Simulation summary

Crystal, System, Method, Remark, Result
"MFM capacitor at V = 0 (film: Pca21 ZrO2 (001), both electrodes: W (110))", "8 cation planes thick, bcc W strained to fit the film, abrupt single-domain model, polarization counted from cubic fluorite, with 1 O added for each outermost cation at its top interface, at the bottom electrode", RPBE on r²SCAN+rVV10 geometries, the same calculation in r2SCAN+rVV10 missed its lab check; includes any change in the interface's bonding, n-type SBH difference between polarization states (away from minus toward the electrode) -0.40 eV
"shorted FeCAP made of (001)-oriented Pca21 ZrO2 and (111)-oriented, titanium-terminated TiC electrodes", "8 cation planes thick, rock-salt TiC strained to fit the film, abrupt single-domain model, polarization counted from cubic fluorite", LDA on r²SCAN+rVV10 geometries, the same calculation in r2SCAN+rVV10 missed its lab check; includes any change in the interface's bonding, n-type SBH difference between polarization states (away from minus toward the electrode) 0.11 eV
a shorted capacitor of tetragonal (P4mm) PbTiO3 (001) between VN(001) electrodes, "16 cation planes thick, ending in TiO2 below and PbO above, rock-salt VN strained to fit the film, abrupt single-domain model, at the bottom electrode", LDA on r²SCAN+rVV10 geometries, "the same calculation in r2SCAN+rVV10 missed its lab check; the electrode is strained by up to 5.3%; sensitive to spin; carriers spilled into the film in r2SCAN+rVV10, so barriers and fields reflect a pinned band edge, not the interface; electrons in the film probably pin an interface's barrier; sensitive to the k-mesh; includes any change in the interface's bonding", n-type SBH difference between polarization states (away from minus toward the electrode) 0.29 eV
a shorted capacitor of polar (Pca21) Hf0.5Zr0.5O2 (001) between Mo(110) electrodes, "8 cation planes thick, ordered alloy, bcc Mo strained to fit the film, abrupt single-domain model, polarization counted from cubic fluorite, with Zr in place of all the outermost cations at its top interface, at the bottom electrode", TASK on r²SCAN+rVV10 geometries, the same calculation in r2SCAN+rVV10 missed its lab check; includes any change in the interface's bonding, n-type SBH difference between polarization states (away from minus toward the electrode) 0.17 eV
"shorted FeCAP made of (001)-oriented Pca21 Hf0.5Zr0.5O2 and (111)-oriented, nitrogen-terminated TiN electrodes", "8 cation planes thick, ordered alloy, rock-salt TiN strained to fit the film, abrupt single-domain model, polarization counted from cubic fluorite, with 1/2 H added for each outermost cation at its top interface, at the bottom electrode", TASK on r²SCAN+rVV10 geometries, the same calculation in r2SCAN+rVV10 missed its lab check; an electrode reconstructed; includes any change in the interface's bonding, n-type SBH difference between polarization states (away from minus toward the electrode) -1.75 eV
metal-ferroelectric-metal stack of (001)-oriented Pca2_1 Hf0.5Zr0.5O2 and Rh(001) electrodes at zero bias, "8 cation planes thick, ordered alloy, fcc Rh strained to fit the film, abrupt single-domain model, polarization counted from cubic fluorite", PBEsol with a finer k-mesh on r²SCAN+rVV10 geometries, the same calculation in r2SCAN+rVV10 missed its lab check; the electrode is strained by up to 6.2%; an electrode reconstructed; includes any change in the interface's bonding, n-type SBH difference between polarization states (away from minus toward the electrode) -0.65 eV
"shorted FeCAP made of (001)-oriented Pca21 Hf0.5Zr0.5O2 and (111)-oriented, hafnium-terminated HfN electrodes", "8 cation planes thick, ordered alloy, rock-salt HfN strained to fit the film, abrupt single-domain model, polarization counted from cubic fluorite", r²SCAN+rVV10, this method missed its lab check; the electrode is strained by up to 5.3%; includes any change in the interface's bonding, n-type SBH difference between polarization states (away from minus toward the electrode) 0.53 eV; λ_eff of the electrode/film interface 0.048 Å
a shorted capacitor of wurtzite Al0.67Sc0.33N (0001) between Mo(110) electrodes, "8 cation planes thick, ordered alloy with zigzag chains of the rarer cation, at +1% biaxial strain, bcc Mo strained to fit the film, abrupt single-domain model", RPBE on r²SCAN+rVV10 geometries, the same calculation in r2SCAN+rVV10 missed its lab check; includes any change in the interface's bonding, n-type SBH difference between polarization states (away from minus toward the electrode) -0.30 eV
metal-ferroelectric-metal stack of (111)-oriented Pca2_1 Hf0.5Zr0.5O2 and Pt(111) electrodes at zero bias, "6 cation planes thick, ordered alloy, fcc Pt strained to fit the film, abrupt single-domain model, polarization counted from cubic fluorite, with Si in place of all the outermost cations at its top interface, at the top electrode", LDA on r²SCAN+rVV10 geometries, "the same calculation in r2SCAN+rVV10 missed its lab check; an electrode reconstructed; rough, as the potential in the film isn't linear; includes any change in the interface's bonding", n-type SBH difference between polarization states (away from minus toward the electrode) 1.61 eV
metal-ferroelectric-metal stack of (111)-oriented Pca2_1 HfO2 and Au(111) electrodes at zero bias, "6 cation planes thick, fcc Au strained to fit the film, abrupt single-domain model, polarization counted from cubic fluorite", PBEsol on r²SCAN+rVV10 geometries, the same calculation in r2SCAN+rVV10 missed its lab check; the electrode is strained by up to 7.7%; an electrode reconstructed; includes any change in the interface's bonding, n-type SBH difference between polarization states (away from minus toward the electrode) 0.51 eV
"capacitor at V = 0 (film: wurtzite Ga0.67Sc0.33N (0001), both electrodes: TiC (111) with C termination)", "8 cation planes thick, ordered alloy with zigzag chains of the rarer cation, rock-salt TiC strained to fit the film, single domain", r²SCAN+rVV10, this method missed its lab check; the electrode is strained by up to 6.3%; an electrode reconstructed; an interface reacted; includes any change in the interface's bonding, n-type SBH difference between polarization states (away from minus toward the electrode) -0.18 eV; λ_eff of the electrode/film interface -0.007 Å
"MFM capacitor at V = 0 (film: Pca21 HfO2 (111), both electrodes: Ru (0001))", "6 cation planes thick, hcp Ru strained to fit the film, abrupt single-domain model, polarization counted from cubic fluorite, with 1/2 O added for each outermost cation at its top interface, at the top electrode", r²SCAN+rVV10, this method missed its lab check; includes any change in the interface's bonding, n-type SBH difference between polarization states (away from minus toward the electrode) -0.11 eV; λ_eff of the electrode/film interface -0.015 Å